DFT results

crystal & space group & system & method & remark & result \\
\hline
Ag2In2TeSe3 & C2 & - & r²SCAN & - & electron-phonon contribution to the band gap temperature coefficient at 300 K (fixed lattice) 0.06 meV/K; constant-volume zero-point band-gap renormalisation -24 meV; electron-phonon renormalization of the band gap at 300 K (fixed lattice) 4 meV \\
Eu₂H₃Cl & P3̄m1 & - & PBEsol+U & without LO-TO splitting & highest optical phonon frequency at Γ 1043 cm^-1 \\
Ag₃Cr(NH₃)₆(CN)₆·2H₂O & P1̄ & - & r2SCAN+rVV10 & - & mean on-site force constant Φ_ii of Ag 126 N/m; mean on-site force constant Φ_ii of Cr 408 N/m; mean on-site force constant Φ_ii of C 675 N/m; mean on-site force constant Φ_ii of O 555 N/m; mean on-site force constant Φ_ii of N 730 N/m; mean on-site force constant Φ_ii of H 270 N/m \\
AgZnInSe₃ & Cm & - & r2SCAN+rVV10 and r2SCAN & - & largest longitudinal piezoelectric stress constant 0.24 C m⁻²; max. longitudinal piezo coefficient d 4.7 pC/N; highest piezoelectric d constant for shear deformation 8.8 pC/N; absolute value of the hydrostatic piezoelectric modulus d_h 0.4 pC/N; maximum longitudinal piezoelectric voltage coefficient 49.3 mV m/N; largest squared thickness coupling factor 0.7 % \\
CsBC₃BrF₉ & P2₁3 & - & r²SCAN & - & constant-volume specific heat capacity at 298 K 0.575 J/g·K \\
Ag₄Hg₃Sn₂Se₉ & P1 & n-type conduction & r2SCAN + SOC & The undoped crystal's own electrons and holes change the coefficient by 10 μV/K or more up to 10¹⁸ per cm³ at 900 K, and the second set's often at heavier doping and lower temperature too. Those values hang on the gap, and on giving electrons and holes the same relaxation time. r2SCAN usually makes a gap too narrow. HSE06 gives these bands a gap of 0.95 eV & absolute Seebeck coefficient S(T = 900 K) at doping level N = 1e+18 cm⁻³ -271 uV/K; absolute Seebeck coefficient S(T = 900 K) at doping level N = 1e+19 cm⁻³ -216 uV/K; absolute Seebeck coefficient S(T = 900 K) at doping level N = 1e+20 cm⁻³ -88 uV/K \\
Ga2SnTe & I-42d & - & r2SCAN+rVV10 & - & Ga phonon band center 151 cm^-1; Sn phonon band center 127 cm^-1; Te phonon band center 108 cm^-1 \\
CuGaSnSe4 & I-4 & - & r2SCAN and r2SCAN+rVV10 & - & ordinary refractive index 3.016; refractive index n_c (E ∥ c) 3.062 \\
Rh₂GeAs & Pmc2₁ & - & r²SCAN & - & Drude plasma frequency 3.6 eV; root mean square electron velocity on the Fermi surface 0.69 ×10⁶ m/s; Fermi-level density of states g(E_F) summed over spin 0.16 per eV per atom; Eliashberg coupling constant λ 0.24; transport electron-phonon coupling constant 0.27; phonon energy at 50% of the integrated transport EPC strength λ_tr 13 meV \\
Bi₃TiSbO₉ & P2₁ & - & r²SCAN & without LO-TO splitting & highest optical phonon frequency at Γ 838 cm^-1 \\
As2SeS2 & P21/c & - & HSE06 + SOC & - & 900 K intrinsic carrier concentration 1.8e+15 per cm³ \\
Ba₂Cu₂NiF₁₂ & P1̄ & for T = 600 K & r2SCAN+U & - & median mean free path of heat carriers 7.3 nm; median v_g of heat-carrying phonons 2.2 km s⁻¹; median phonon lifetime (heat-carrying modes) 2.8 ps \\